crystal  space group  case  functional  remark  result
Ba2SrZr2PbO9  P-3m1  -  r2SCAN  -  electron band mass 0.65 m_0
Cd2S5Te3Zn6  P3m1  neutral interstitial oxygen atom (O_{i}), 48-atom supercell  r2SCAN  -  calculated largest gap near EF 0.718 eV; calculated HOMO-LUMO energy gap ΔEHL 0.718 eV
CuGeInO4  Cc  chromium-on-germanium substitution (Cr_{Ge}), 1-in-4 replacement  r2SCAN  -  a-axis lattice constant 6.561 Å; lattice parameter b 10.30 Å; length of lattice vector c 6.202 Å; average of the 4 shortest interatomic distances from the doping site 1.792 Å; change in average atomic volume -0.326 %
AlC2SbZr4  P-6m2  (11-20) face, t_film = 8.3 Å  HSE06  doubtful: it includes the strain energy of another functional's geometry  specific surface energy 1.88 J m⁻²
orthorhombic perovskite GaO3Y  -  (100) face, t_film = 11.1 Å  HISS  -  electron affinity (EA) 2.67 eV
K3Nb2BiO9  P-3m1  N substituting for O (next to 2 Nb), 1 in 18  PBEsol+SOC  -  net spin magnetic moment per cell 1 μ_B; maximum local spin moment 0.493 μ_B; maximum on-site orbital magnetic moment (absolute value) 0.001 μ_B
BrO2U  Cmcm  -  HSE06+D3(BJ)  -  maximum local spin moment 0.867 μ_B
Hg3SSe7Zn5  Pm  neutral zinc vacancy (V_{Zn}) (site 4 of 5), 32-atom cell, μi = μi(pure element)  r2SCAN+rVV10  -  energy of formation 3.28 eV
CsAcTe2  R-3m  (11-20) surface, 7.2 Å film  HSE06  -  calculated minimum direct band gap 2.036 eV
Ir2PuSi2  P4/nmm  (100) face, t_film = 8.2 Å  r2SCAN  not the ground state  total magnetic moment per atom 1.04 Bohr magnetons per atom
Sc4BiTe2Se  P2/m  neutral Te vacancy (site 1 of 2), 32-atom cell  HSE06  -  N(E) within ~0.4 eV of EF 0.455 states/eV per atom
Cl6GeMnTl2  R-3  -  BEEF-vdW  not the ground state  total magnetic moment per atom 0.50 Bohr magnetons per atom
CaCoGe2Mn  I-4m2  -  PBEsol  -  a-axis lattice constant 3.926 Å; length of lattice vector c 10.50 Å; density ρ 6.141 g/cc; ⟨dNN⟩ 2.503 Å; shortest interatomic contact 2.362 Å
InPd3  Pm-3m  antimony-on-indium substitution (Sb_{In}), 1-in-8 replacement  r2SCAN+D3(BJ)-ATM  -  N(E) within ~0.4 eV of EF 0.659 states/eV per atom
AlPS4  C2/m  two-dimensional (2D) nanosheet, 3-layer stack  rVV10  -  electron band mass 0.52 m_0
layered LiO2Rh  -  neutral rhodium vacancy (V_{Rh}), 28-atom cell, μi = μi(pure element)  HSE06  -  energy of formation 3.15 eV
Cd2MgO4Zn  Cm  lanthanum-on-magnesium substitution (La_{Mg}) (site 1 of 2), 1-in-4 replacement  PBEsol  doubtful: it relaxed to a cell whose proportions differ from the given one's by over 8%  ΔE_sub -1.71 eV
AgGaHg2S4  I-42m  copper-on-silver substitution (Cu_{Ag}), 1-in-4 replacement  MGGAC  -  calculated largest gap near EF 0.637 eV; calculated HOMO-LUMO energy gap ΔEHL 0.637 eV
Hf2TaS3Te3  -  sheet  r2SCAN  doubtful  WF 4.68 eV
SSe4TeTi3  Cm  -  r2SCAN+D3(BJ)  -  formation energy from the elements -1.27 eV/atom
AlCoCu6  P4/mmm  -  r2SCAN  -  a-axis lattice constant 3.623 Å; length of lattice vector c 7.168 Å
Zr2Ti3VC6  P4/mmm  Nb substituting for Ti (site 2 of 2), 1 in 12  r2SCAN  -  N(E) within ~0.4 eV of EF 0.271 states/eV per atom
O2Ru  P42/mnm  (100) face, t_film = 4.5 Å  r2SCAN  -  specific surface energy 1.78 J m⁻²
C15 TaV2  Fd-3m  -  BLYP  -  N(E) within ~0.4 eV of EF 1.274 states/eV per atom